First-principles data

[HSE06+D3(BJ)] Sn₄S₅Te₃ [P3m1], uniaxially strained by +2% along [1-100], zero transverse strain: density of states within about 0.4 eV of the Fermi energy = 0.162 states/eV per atom
[DFT (r2SCAN)] Ba₂CoZnN₂ [Pmmm]: density of states within about 0.4 eV of the Fermi energy = 0.236 states/eV per atom, max. atomic spin moment m_s = 1.386 Bohr magnetons
[N12] Ta₄TiSSe₉ [R3m]: density of states within about 0.4 eV of the Fermi energy = 0.623 states/eV per atom
[DFT-PBEsol] Sc₂Hf₅ZrN₈ [I4/mmm], -3% biaxial (110) strain at constant perpendicular cell length: density of states within about 0.4 eV of the Fermi energy = 0.267 states/eV per atom, strain energy = 50.56 meV/atom, mean in-plane stress (negative in compression) = -25.71 GPa
[optPBE-vdW] U4Te3O4 [I4/mmm], +4.5% uniaxial strain along [001], other dimensions held (remark: doubtful): density of states within about 0.4 eV of the Fermi energy = 1.721 states/eV per atom, degree of spin polarisation around E_F = 96.49 %
[DFT-PBEsol] HfZr₂Co₉ [R-3m], ε_biax = +1% in the (0001) plane: density of states within about 0.4 eV of the Fermi energy = 1.535 states/eV per atom, strain energy = 3.542 meV/atom, mean in-plane stress (negative in compression) = 4.255 GPa
[HSE03] Hf₃Zr₂MnGaSb₂ [Amm2], (100)-layered antiferromagnetic order: density of states within about 0.4 eV of the Fermi energy = 0.438 states/eV per atom, max. atomic spin moment m_s = 4.427 Bohr magnetons, energy relative to the FM-initialized state = 112.1 meV per Mn atom
[DFT (r2SCAN)] AgSn₂InTe₄ [Cmmm]: density of states within about 0.4 eV of the Fermi energy = 0.283 states/eV per atom, energy per atom referenced to the P2/m atomic arrangement = -4.519 meV/atom
[optPBE-vdW] NbCrMo₂C₂N₂ [P-3m1]: density of states within about 0.4 eV of the Fermi energy = 0.428 states/eV per atom
[DFT (r2SCAN)] Fe₃PdNi₁₂ [P4/mmm]: density of states within about 0.4 eV of the Fermi energy = 0.740 states/eV per atom, degree of spin polarisation around E_F = -61.51 %, max. atomic spin moment m_s = 3.133 Bohr magnetons
[DFT (LDA)] Y6Rh2Al5InGe4 [Amm2]: density of states within about 0.4 eV of the Fermi energy = 0.322 states/eV per atom
[DFT (LDA)] L12 ScPd₃: density of states within about 0.4 eV of the Fermi energy = 0.699 states/eV per atom